First-principles data

Formula & Space group & Method & Result & measured \\
\hline
strontium chromium oxide Sr$_2$Cr$_2$O$_7$ & No. 12 & r²SCAN+U shifted to the HSE06 gap & refractive index at long wavelengths 2.20; electronic permittivity 4.82; refractive index at 589 nm 2.92; birefringence at long wavelengths 0.729; birefringence at 589 nm 2.087; onset of direct absorption at 1 per μm 2.26 eV & - \\
Hf$_6$Co$_{23}$ intermetallic & No. 225 & r2SCAN & magnetisation 1.05 T; spin polarisation at Fermi level -29 % & saturation moment per atom 0.523 μB (Th6Mn23 type) \\
Sr$_4$SeBr$_6$ & No. 137 & r²SCAN+rVV10 & volume 34.6 Å³/atom & - \\
CrMoSiO$_6$ & No. 102 & r²SCAN+U & distance to the next valence band of its spin 0.43 eV & - \\
bismuth molybdenum oxide Bi$_{14}$MoO$_{24}$ & No. 87 & HSE06 & calculated least direct gap 0.67 eV; calculated band gap with spin-orbit coupling 0.64 eV; calculated least direct gap with spin-orbit coupling 0.69 eV & - \\
MnAg3Zn12 & P4/mmm & r2SCAN & volume 14.6 Å³/atom & - \\
La$_7$BBr$_{12}$ & No. 148 & r²SCAN+rVV10 & electron mass (in the ab plane) 3.0 m_e; electron mass (along c) 0.47 m_e & - \\
BiHP4O12 & P-1 & r²SCAN shifted to the HSE06 gap+SOC & refractive index at 589 nm (at 30° from a) 1.70; refractive index at 589 nm (at 44° from b) 1.71; refractive index at 589 nm (at 48° from b) 1.74 & - \\
Li2Mg2NiRhIn2 & P-4m2 & r2SCAN & absorption of a small sphere in water (400 to 700 nm) 30 μm²/μm³; absorption of a small sphere in water (700 to 1350 nm) 5.1 μm²/μm³ & - \\
Ru$_4$Ga$_3$Al intermetallic & No. 47 & r2SCAN & mean Bader basin volume (Ru) 17.5 Å³; mean Bader basin volume (Ga) 10.8 Å³; mean Bader basin volume (Al) 5.0 Å³ & - \\
barium ytterbium cadmium antimonide BaYbCdSb$_2$ & No. 36 & r²SCAN+rVV10 & mean Bader charge (Ba) 1.31 e; mean Bader charge (Yb) 1.35 e; mean Bader charge (Cd) 0.09 e; mean Bader charge (Sb) -1.37 e & - \\
LaNi$_4$Zn$_8$ intermetallic & No. 139 & r2SCAN & interband ε2 (0.5 eV) 80; interband ε2 (0.75 eV) 45; interband ε2 (1 eV) 29; interband ε2 (1.25 eV) 20; interband ε2 (1.5 eV) 17; interband ε2 (2 eV) 18 & - \\
Sr2Pd3GaSi4 & P-4m2 & r2SCAN & unscreened plasma energy of free electrons 4.94 eV; least unscreened plasma energy over polarisations 3.34 eV; lowest plasmon 14.73 eV; plasmonic quality −ε1/ε2 at 633 nm 0.37; sunlight absorbed by an opaque piece 38 %; daylight through a 10 nm film 35 % & - \\
TlZnSbCl6 & P312 & r²SCAN+rVV10 & formation energy -1.18 eV/atom & - \\
SrLa$_5$Zn$_6$ intermetallic & No. 65 & r2SCAN & plasma frequency 3.28 eV; rms Fermi velocity 3.45 ×10⁵ m/s; resistivity times mean free path 18.2 ×10⁻¹⁶ Ω m²; lowest plasma frequency 3.18 eV; highest plasma frequency 3.45 eV; resistivity times mean free path along best axis 16.9 ×10⁻¹⁶ Ω m² & - \\
K3SbS4 & I-43m & r²SCAN+rVV10 & formation energy -1.07 eV/atom & - \\
strontium calcium bismuth nitride Sr$_2$CaBiN & No. 123 & r²SCAN+rVV10 & field gradient Vzz (Sr) -18.3 ×10²¹ V/m²; field gradient's asymmetry (Sr) 0.03; quadrupole coupling size (Sr) 135 MHz; highest NQR line (Sr) 22.5 MHz; field gradient Vzz (Ca) -10.3 ×10²¹ V/m²; field gradient's asymmetry (Ca) 0.00 & - \\
MgPd$_2$In$_4$ intermetallic & No. 166 & r2SCAN & plasma frequency 6.52 eV; rms Fermi velocity 9.66 ×10⁵ m/s; resistivity times mean free path 11.7 ×10⁻¹⁶ Ω m²; lowest plasma frequency 4.76 eV; highest plasma frequency 7.25 eV; resistivity times mean free path along best axis 9.73 ×10⁻¹⁶ Ω m² & - \\
barium niobium sulfide Ba$_6$Nb$_5$S$_{17}$ & No. 1 & r²SCAN+rVV10 & energy above hull 24 meV/atom; cohesive energy 5.31 eV/atom; density 4.43 g/cm³ & - \\
Bi$_2$CmO$_4$At & No. 123 & r2SCAN & formation energy -1.94 eV/atom & - \\
sodium indium chloride Na$_5$InCl$_6$ & No. 12 & r²SCAN+rVV10 & electron effective mass 0.88 m_e & - \\
cesium molybdenum fluoride Cs$_3$MoF$_6$ & No. 139 & r²SCAN+U & effective density of valence states at 300 K 1.1e+21 per cm³; distance to the next valence band of its spin 0.14 eV & - \\
C$_{12}$H$_{16}$Cl$_2$O$_3$S & No. 2 & r2SCAN & r2SCAN gap without the coupling 4.27 eV & - \\
CaLa2Se4 & I-42d & r²SCAN+rVV10 & electron mass (in the ab plane) 0.85 m_e; electron mass (along c) 0.59 m_e & - \\
RbMnGaF6 & P312 & r²SCAN+U & field gradient Vzz (Rb) -4.00 ×10²¹ V/m²; field gradient's asymmetry (Rb) 0.00; quadrupole coupling size (Rb) 12.9 MHz; highest NQR line (Rb) 6.46 MHz; field gradient Vzz (Mn) 2.67 ×10²¹ V/m²; field gradient's asymmetry (Mn) 0.00 & - \\
MnTi(PO$_4$)$_2$ & No. 11 & r²SCAN+U & bulk over shear modulus 1.32; longitudinal sound speed 5.61 km/s; transverse sound speed 3.45 km/s; mean sound speed 3.80 km/s; Debye temperature 492 K; minimum lattice thermal conductivity 1.3 W/(m K) & - \\
Ca2Ag2US6 & C2/m & r²SCAN+rVV10 & electron effective mass 42.00 m_e & - \\
V6NiGe & Pm-3 & r2SCAN & colour CIELAB (L*) 85; colour CIELAB (a*) 0.00; colour CIELAB (b*) 5; colour CIELAB (C*) 5 & - \\
BaMg$_2$Ag$_2$Ga$_2$ intermetallic & No. 166 & r2SCAN & unscreened plasma energy of free electrons 4.69 eV; least unscreened plasma energy over polarisations 2.92 eV; lowest plasmon 10.48 eV; plasmonic quality −ε1/ε2 at 633 nm 0.42; sunlight absorbed by an opaque piece 38 %; daylight through a 10 nm film 43 % & - \\
Am9O16 & P-1 & r2SCAN & formation energy -3.19 eV/atom & - \\
zinc chromium oxide ZnCr$_2$O$_6$ & No. 12 & r²SCAN+U & hole mass (along b) 1.1 m_e; hole mass (along a) 5.7 m_e & - \\
thallium protactinium sulfide Tl$_3$PaS$_4$ & No. 65 & r²SCAN+rVV10 & mean Bader charge (Tl) 0.61 e; mean Bader charge (Pa) 2.29 e; mean Bader charge (S) -1.03 e & - \\